Within r2SCAN+rVV10, the reaction H2O(g) → OH* + H* (dissociative adsorption) at two neighbouring atoms of a step's edge (bare Si and bare Si) on H-covered Si(001)-(2×1) with unrebonded SB step edges, apart from the reacting sites (4.73 nm² surface cell) is found to have a zero-point energy correction to the activation energy from the adsorbed state of -0.13 eV, a ZPE correction to the apparent activation barrier, measured from the separated reactants of -0.05 eV, a zero-point energy correction to the adsorption energy before reaction of 0.08 eV and a zero-point correction to ΔE_rxn, from the separated reactants to the product of 0.01 eV.

Within r2SCAN+rVV10, the reaction SiHCl(g) + H* → SiH2Cl* (insertion in a surface bond) at a surface C atom at a step's edge on H-covered 4H-SiC(0001) with bilayer steps (2.62 nm² cell) is found to have a zero-point energy correction to the activation energy from the adsorbed state of -0.08 eV, a ZPE correction to the apparent activation barrier, measured from the separated reactants of -0.04 eV, a zero-point energy correction to the adsorption energy before reaction of 0.04 eV and a zero-point correction to ΔE_rxn, from the separated reactants to the product of 0.07 eV.

The reaction SiH2Cl* → SiH2* + Cl* (decomposition of an adsorbed fragment; the group's Cl moves to a surface Si atom that is three or more bonds from its site, and its Si atom bonds to a surface Ge atom that is two bonds from its site) at the two atoms of one dimer (Si-SiH2Cl and Si-Cl) on otherwise clean Si0.5Ge0.5(001)-2×1 with its in-plane lattice constant fixed to that of Si (strain −2.0%) (2.36 nm² surface cell) was studied in r2SCAN+rVV10 (remark: one random arrangement of the alloy; the reference surface relaxed to a lower form), where its ZPE contribution to the activation energy equals -0.02 eV.

The reaction O-AlMe(OiPr)* + NH3 → O-Al(NH2)(OiPr)* + CH4 (co-reactant's ligand exchange; following O-H* + AlMe2(OiPr) → O-AlMe(OiPr)* + CH4; the grafted Al is bonded to one O and one OH of the surface) on α-cristobalite SiO2(101) with 4.9 single silanols per nm² (1.63 nm² cell) was studied in r2SCAN+rVV10, where its zero-point energy correction to the activation energy from the adsorbed state equals -0.17 eV, its ZPE correction to the apparent activation barrier, measured from the separated reactants equals -0.05 eV, its zero-point energy correction to the adsorption energy before reaction equals 0.12 eV and its ZPE correction to the reaction energy, separated reactants → separated products equals 0.03 eV.

The etch step *Mg + *OH + HCl(g) → *Mg-Cl + H2O(g) (HCl turning OH into H2O; once the site has reacted with 1 HCl) on bare MgO(100) (1.41 nm² cell) was studied in r2SCAN+rVV10, where its ZPE correction to the activation energy from the adsorbed state equals -0.05 eV, its change in zero-point energy from the separated reactants to the transition state equals -0.03 eV, its ZPE correction to the reactant adsorption energy equals 0.02 eV and its ZPE correction to the reaction energy (separated reactants → separated products) equals 0.04 eV.

The etch step (*N)2(*NH)HfF + HF(g) + H2O(g) → (*N)2HfF2···*NH2 + H2O(g) (HF adding across the Hf-N back bond (to *NH), with H2O as the proton's relay; Hf in place of the reacting Si atom; the site also has a dative bond to *NH) on β-Si3N4(0001) with surface group densities of 6.0 nm⁻² for NH2 and 6.0 nm⁻² for NH (1.50 nm² surface cell) was studied in r2SCAN+rVV10, where its ZPE correction to the activation energy from the adsorbed state equals -0.08 eV, its change in zero-point energy from the separated reactants to the transition state equals 0.13 eV, its zero-point energy correction to the co-adsorption energy of the two reactant molecules equals 0.21 eV and its ZPE correction to the reaction energy (separated reactants → separated products) equals 0.16 eV.

Within r2SCAN+rVV10, the reaction Ga(CH3)3(g) + H* → Ga(CH3)2* + CH4(g) (exchange with a surface group; the molecule's C atom bonds to the surface group's H atom, and the rest of the molecule stays on the surface) at a surface P atom on H-covered In0.5Ga0.5P(001)-2×2 (one H on each dimer, 1.28 nm² cell) (remark: one random arrangement of the alloy) is found to have a zero-point energy correction to the activation energy from the adsorbed state of -0.07 eV, a ZPE correction to the apparent activation barrier, measured from the separated reactants of -0.02 eV, a zero-point energy correction to the adsorption energy before reaction of 0.04 eV and a ZPE correction to the reaction energy, separated reactants → separated products of 0.06 eV.

Within r2SCAN+rVV10, the etch step (*Ge)3GeCl + H2O(g) + H2O(g) → (*Ge)3Ge(OH) + HCl(g) + H2O(g) (H2O replacing Cl, with a second H2O as the proton's relay) on Cl-Ge(111) surface with each top Ge atom singly terminated (1.25 nm² surface cell) is found to have a ZPE correction to the activation energy from the adsorbed state of -0.03 eV, a change in zero-point energy from the separated reactants to the transition state of 0.09 eV, a zero-point energy correction to the co-adsorption energy of the two reactant molecules of 0.12 eV and a ZPE correction to the reaction energy (separated reactants → separated products) of -0.06 eV.

The etch step *HfF + HF(g) → *HfF-F + H (on 1 O) (HF splitting its H-F bond; once the site has reacted with 1 HF) on clean surface of amorphous HfO2 (1.19 nm² surface cell) was studied in r2SCAN+rVV10 (remark: one patch of a glass that a learned potential made), where its zero-point correction to the activation barrier from the adsorbed state equals -0.08 eV, its zero-point vibrational energy correction to the TS energy, with separated reactants as the zero of energy equals 0.00 eV, its zero-point correction to the adsorption energy before reaction equals 0.08 eV and its change in zero-point energy from the separated reactants to the product equals 0.12 eV.

Within r2SCAN+rVV10, the etch step *Ni + *OH + HCl(g) → *Ni-Cl + H2O(g) (HCl turning OH into H2O; once the site has reacted with 1 HCl) on bare NiO(100) (1.38 nm² cell) (remark: no Hubbard U) is found to have a zero-point correction to the activation barrier from the adsorbed state of -0.09 eV, a zero-point vibrational energy correction to the TS energy, with separated reactants as the zero of energy of -0.04 eV, a zero-point correction to the adsorption energy before reaction of 0.05 eV and a ZPE correction to the reaction energy (separated reactants → separated products) of 0.06 eV.

Within r2SCAN+rVV10, the etch step *GaCl + Cl2(g) → *GaCl-Cl + Cl (on 1 N) (Cl2 splitting its Cl-Cl bond; once the site has reacted with 1 Cl2) on clean GaN(10-10) (0.99 nm² surface cell) (remark: the saddle covers only a later part of the step) is found to have a ZPE correction to Ea, referenced to the start of the path of -0.01 eV and a zero-point vibrational energy correction to the TS energy, with separated reactants as the zero of energy of 0.02 eV.

The etch step NF3(g) → F (on 2 Cu) + NF2 (on 3 Cu) (NF3 breaking its N-F bond) on bare Cu(100) surface (1.01 nm² surface cell) was studied in r2SCAN+rVV10, where its zero-point correction to the activation barrier from the adsorbed state equals -0.05 eV, its zero-point vibrational energy correction to the TS energy, with separated reactants as the zero of energy equals -0.04 eV, its zero-point correction to the adsorption energy before reaction equals 0.01 eV and its change in zero-point energy from the separated reactants to the product equals -0.05 eV.

The reaction O-H* + O-TiCl3* → (O)2TiCl2* + HCl (later ligand exchange; following O-H* + TiCl4 → O-TiCl3* + HCl; the grafted Ti is bonded to one O and two OH of the surface) on hydroxyl-terminated α-Al2O3(0001), 15.3 bridging OH per nm² (1.37 nm² surface cell) was studied in r2SCAN+rVV10, where its ZPE contribution to the activation energy equals -0.12 eV and its difference in zero-point energy between the separated products and the reactant state (products minus reactant) equals -0.15 eV.